DFT results

crystal	symmetry	case	functional	remark	result
amorphous Fe71B17Ta12	-	-	DFT (r2SCAN)	a learned potential made the glass; the density missed its lab check	elastic modulus 145.560 GPa; mean coordination by solid-angle shells 12.140; mean bond length by solid-angle shells 2.534 Å
CuPt2Fe2	C2/m	-	r2SCAN + spin-orbit coupling	-	orbital magnetic moment of iron with spins along [0.65 0 1] 0.074 Bohr magnetons; orbital magnetic moment of platinum with spins along [0.65 0 1] 0.088 Bohr magnetons; orbital magnetic moment of copper with spins along [0.65 0 1] -0.006 Bohr magnetons; m_orb(Fe) for M ∥ b 0.064 Bohr magnetons; m_orb(Pt) for M ∥ b 0.083 Bohr magnetons; m_orb(Cu) for M ∥ b -0.002 Bohr magnetons
Np8CrS17	C2/m	-	DFT (r2SCAN)	-	average atomic basin volume of chromium from Bader analysis 9.6 Å³; average atomic basin volume of neptunium from Bader analysis 18.7 Å³; average atomic basin volume of sulfur from Bader analysis 24.4 Å³
orthorhombic scandium molybdate	-	Nb on the Mo site, 8d site (0.14, 0.4, 0.38), growth conditions most favorable to the defect	r2SCAN with HSE06 band edges	-	formation energy (E_F = E_g/2) 1.64 eV
AuNiF	Cmc2_1	Au-197 Moessbauer spectrometry	DFT (r2SCAN)	-	electric quadrupole splitting at the gold nucleus 3.73 mm/s; V_zz(Au) 34.1 ×10²¹ V/m²; η of the EFG at Au 0.45
P4/nmm BiOF(001) on F-43m CdSe(100)	-	-	r2SCAN+rVV10 with HSE06 band edges	this method missed its lab check	barrier height for electrons going from CdSe to BiOF 0.41 eV
Ca2Sr4Ba	C2/m	-	DFT (r2SCAN)	-	Drude plasma frequency 0.73 eV; root-mean-square Fermi velocity 1.72 ×10⁵ m/s; ρ_0λ product 173 ×10⁻¹⁶ Ω m²; ω_p,min 0.51 eV; ω_p,max 0.83 eV; ρ × λ (best axis) 135 ×10⁻¹⁶ Ω m²
Nb2Ir2GaBi	I-42d	-	DFT (r2SCAN)	-	size of the Ir NMR quadrupolar coupling C_Q 333 MHz; highest pure quadrupole resonance frequency of iridium 182 MHz
ScLaS3	Pnma	-	r2SCAN + spin-orbit coupling	-	undoped Seebeck coefficient at 900 K 323 μV/K
YSbS3	P2_1/m	Mn on the Sb site, growth conditions most conducive to defect formation	r2SCAN+rVV10 with HSE06 band edges	further charges may be stable	charge-state -1 formation energy (E_F at the VB maximum) 1.19 eV
Ti–Zr–Si–B glass (55 at.% Ti, 23 at.% Zr, 17 at.% Si and 5 at.% B)	-	-	DFT (r2SCAN)	a learned potential made the glass; the density missed its lab check	elastic modulus 99.569 GPa; mean coordination by solid-angle shells 11.857; mean bond length by solid-angle shells 2.91 Å
Zn2La3Si2	Immm	-	DFT (r2SCAN)	-	V_zz(Zn) 5.74 ×10²¹ V/m²; η of the EFG at Zn 0.36; size of the Zn NMR quadrupolar coupling C_Q 16.9 MHz; highest pure quadrupole resonance frequency of zinc 4.96 MHz; V_zz(Si) -0.99 ×10²¹ V/m²; η of the EFG at Si 0.27
zinc-blende GeSi	-	Ru on the Si site	hybrid DFT (HSE06)	further charges may be stable	zero-phonon line (ZPL) for hole capture at q = -1 0.95 eV; structural relaxation energy after a defect of charge -1 captures a hole 0.18 eV; average vibrational quantum for hole capture by a center of charge -1 27 meV; emission peak energy for radiative hole capture in charge state -1 0.77 eV; full width at half maximum of the emission band at 300 K for hole capture at charge -1 0.24 eV
TaScBa2S6	P2_1/c	holes	r2SCAN + spin-orbit coupling	The undoped crystal's own electrons and holes change the coefficient by 10 μV/K or more up to 10¹⁹ per cm³ at 900 K, and the second set's often at heavier doping and lower temperature too. Those values, of which some even have their sign reversed, hang on the gap, and on giving electrons and holes the same relaxation time. r2SCAN usually makes a gap too narrow. HSE06 gives these bands a gap of 1.47 eV	absolute Seebeck coefficient S(T = 900 K) at doping level N = 1e+18 cm⁻³ -7 μV/K
Cd2OSe	I-42d	native O interstitial	r2SCAN with HSE06 band edges	-	trap level E_t − E_v (2+/+) 0.10 eV
InSeF	C2/m	-	r2SCAN+rVV10 and r2SCAN	-	polaron effective mass m_p* (holes) 1.6 m_0
Zn2PtMg3Y3	P-62m	-	DFT (r2SCAN)	-	η of the EFG at Y 0.19
Eu2Au6Al3	R-3c	-	DFT (r2SCAN)	-	size of the Au NMR quadrupolar coupling C_Q 263 MHz; highest pure quadrupole resonance frequency of gold 141 MHz
Zr3Pt/a-SiO2 gate stack	-	-	DFT (r2SCAN)	a learned potential made the glass; the effective work function missed its lab check	unrelaxed W_sep 2.687 J/m2
Au2CeNaP2	P-3m1	-	DFT (r2SCAN)	-	size of the Au NMR quadrupolar coupling C_Q 675 MHz; highest pure quadrupole resonance frequency of gold 337 MHz
ferroelectric orthorhombic hafnia	-	Ru on the Hf site	r2SCAN with HSE06 band edges	-	trap level E_t − E_v (2+/+) 1.00 eV; trap depth E_c − E_t (2+/+) 5.08 eV; trap level E_t − E_v (+/0) 2.16 eV; trap depth E_c − E_t (+/0) 3.92 eV; trap level E_t − E_v (0/−) 2.87 eV; trap depth E_c − E_t (0/−) 3.21 eV
baddeleyite-type TiO2	P21/c	Ta on Ti's site, in the growth that favours it most	r2SCAN with HSE06 band edges	further charges may be stable	formation energy (E_F = E_g/2) -1.14 eV
CdMgTe2	Cm	native Cd interstitial, growth conditions most conducive to defect formation	r2SCAN+rVV10 with HSE06 band edges	further charges may be stable	charge-state +2 formation energy (E_F at the VB maximum) -1.18 eV; charge-state +1 formation energy (E_F at the VB maximum) 0.47 eV; charge-state 0 formation energy (E_F at the VB maximum) 2.03 eV
FeFr3H6	Fm-3m	-	hybrid DFT (HSE06)	-	computed lowest direct bandgap 2.86 eV; computed E_g (with SOC) 2.81 eV
CsNaHgF6	P312	-	DFT (r2SCAN)	-	V_zz(Hg) 1.69 ×10²¹ V/m²; η of the EFG at Hg 0.00; size of the Hg NMR quadrupolar coupling C_Q 15.8 MHz; highest pure quadrupole resonance frequency of mercury 7.90 MHz
Mo2Zr Laves phase	-	neutral vacant Zr site, μ_Zr at the Zr-rich limit	DFT (r2SCAN)	ends as Mo on Zr's site beside a vacancy of Mo	variation of the total magnetic moment 0.0 Bohr magnetons
IrMg3Y	P2_1/m	Ir-193 Moessbauer spectrometry	DFT (r2SCAN)	-	electric quadrupole splitting at the iridium nucleus 4.20 mm/s; V_zz(Ir) 26.6 ×10²¹ V/m²; η of the EFG at Ir 0.40
AlCmO3	R-3c	-	r2SCAN + spin-orbit coupling	-	magnetic anisotropy energy density 1.13 MJ/m³; MCA energy 0.37 meV per magnetic atom
F-43m AlSb(100) on Pnnm In4Se3(010)	-	-	r2SCAN+rVV10	-	interface dipole Δ 0.12 eV
Pt2NiCo	Cmmm	-	DFT (r2SCAN)	-	η of the EFG at Co 0.27; η of the EFG at Ni 0.65
ε-bismuth(III) oxide	-	conduction-band electrons	r2SCAN + spin-orbit coupling	-	maximum power factor per unit relaxation time (PF/τ) for Seebeck magnitudes ≥ 100 μV/K at 600 K 15 ×10¹⁰ W/(m K² s)
VNa4Se4	P4_2/nmc	-	r2SCAN + spin-orbit coupling	-	orbital magnetic moment of selenium with spins along c 0.003 Bohr magnetons; orbital magnetic moment of selenium with spins along the a axis 0.002 Bohr magnetons